Simulation summary

TaMoSi₂As₂ (P4mm, No. 99)
functional: r2SCAN+SOC
DOS within ~0.2 eV of E_F: 0.343 states/eV per atom

BaCaF₂Br₂ (P4mm, No. 99)
functional: MS1
conduction-band effective mass: 0.61 m_0